Simulation summary

Sc₃Sn₂ (P4/mbm, No. 127) by DFT (r2SCAN) → mean Bader basin volume (Sc) 15.1 Å³, mean Bader basin volume (Sn) 37.0 Å³
LaAs₂P₃ (P2₁/m, No. 11) by DFT (r2SCAN) → formation energy -0.7 eV/atom
D03 Fe₃Co by DFT (r2SCAN) → mean Bader charge (Fe) 0.09 e, mean Bader charge (Co) -0.26 e
ordered Sr₀.₅Ca₀.₅As (P6̄2m, No. 189) by r2SCAN+rVV10 → elastic constant (C11) 85.9 GPa, elastic constant (C12) 33.0 GPa, elastic constant (C13) 26.0 GPa, elastic constant (C33) 92.1 GPa, elastic constant (C44) 31.8 GPa
Y₃Ga₃Cr₂O₁₂ (Ia3̄d, No. 230) by r2SCAN+U → bulk over shear modulus 1.99, longitudinal sound speed 7.30 km/s, transverse sound speed 4.01 km/s, mean sound speed 4.47 km/s, Debye temperature 588 K, minimum lattice thermal conductivity 1.7 W/(m K)
C₄H₈AgNO₄S₂ (P2₁/c, No. 14) by r2SCAN+rVV10 → bulk modulus 20 GPa
CsAuBr₂Cl (I4/mmm, No. 139) by DFT (r2SCAN) → r2SCAN gap without the coupling 0.43 eV
Ir3PdSi4 (Pm) by DFT (r2SCAN) → nearest neighbours (Ir–Si) 2.39 Å, nearest neighbours (Pd–Si) 2.43 Å
Zn2NiPoO6 (C2/c) by r2SCAN+U → formation energy -1.2 eV/atom
Li₄BiSc₃S₈ (R3̄m, No. 166) by DFT (r2SCAN) → volume 19 Å³/atom
InSbSeS₂ (P2₁/m, No. 11) by r2SCAN+rVV10 → mean Bader basin volume (In) 18.4 Å³, mean Bader basin volume (Sb) 23.8 Å³, mean Bader basin volume (Se) 36.7 Å³, mean Bader basin volume (S) 26.2 Å³
BaLa₂F₈ (P4/mmm, No. 123) by DFT (r2SCAN) → r2SCAN gap without the coupling 7.05 eV
SrNi₂F₆ (P3̄1m, No. 162) by r2SCAN+U → gap slope with pressure 6.3 meV/GPa, computed gap slope with log volume -0.49 eV, computed least direct gap slope with log volume -0.49 eV, log moment slope with log volume -0.01, hydrostatic bulk modulus 77.9 GPa
C₁₁H₁₂N₄O₈Zn₂ (P1̄, No. 2) by hybrid DFT (HSE06) → computed least direct gap 3.24 eV, computed band gap with spin-orbit coupling 3.23 eV
Rb₂TcCl₂F₄ (C2/m, No. 12) by DFT (r2SCAN) → distance to the next valence band of its spin 0.25 eV
Y₂Au₄AlSi₃ (P4̄m2, No. 115) by DFT (r2SCAN) → resistivity times mean free path along worst axis 37.6 ×10⁻¹⁶ Ω m²